First-principles data

Crystal & Symmetry & Case & Functional & Remark & Conduction-band effective mass [m₀] \\
\hline
Al7P2As3Sb2 & R3m & - & MS0 & - & 0.34 \\
fcc Xe & Fm-3m & - & r²SCAN+rVV10 & - & 0.38 \\
Ca$_{3}$SrTa$_{2}$O$_{9}$ & P$\bar{3}$m1, trigonal & - & MS1 & - & 0.64 \\
RbNaZnSe2 & C2/c & - & r²SCAN & - & 0.24 \\
Ga4Al3P2As5 & Imm2 & - & vdW-DF2 & - & 0.10 \\
K$_{4}$OBr$_{2}$ & I4/mmm, tetragonal & - & PBEsol & - & 0.38 \\
ordered Hg$_{0.125}$Cd$_{0.375}$Zn$_{0.5}$Te & R3m, rhombohedral & shear strain of +1.2% between the [0001] and [1$\bar{1}$00] directions & AK13 & - & 0.15 \\
N$_{2}$O & Pnma, orthorhombic & external pressure of 4 GPa & LDA & doubtful & 3.95 \\
RbAlS2 & Immm & - & r²SCAN & - & 0.35 \\
PbCdF$_{4}$ & P4/mmm, tetragonal & - & HSE06 & - & 0.48 \\
Pb7Se3Te4 & R-3m & R-3m order with 43% unlike pairs & r²SCAN & doubtful & 0.15 \\
tetragonal double perovskite Cs$_{2}$AgAuCl$_{6}$ & - & under uniaxial strain of +0.8% in the [001] direction & rSCAN & - & 0.33 \\
Au$_{2}$CdSiS$_{3}$Te & Cm, monoclinic & - & r²SCAN & - & 0.51 \\
C$_{6}$H$_{2}$B$_{2}$Cl$_{2}$Se$_{4}$ & P$\bar{1}$, triclinic & - & r²SCAN+D3(BJ) & - & 1.16 \\
ordered AlP$_{0.25}$As$_{0.75}$ & Amm2, orthorhombic & - & r²SCAN+D4 & - & 0.31 \\
MgSnGeO5 & C2/c & - & r²SCAN & - & 0.31 \\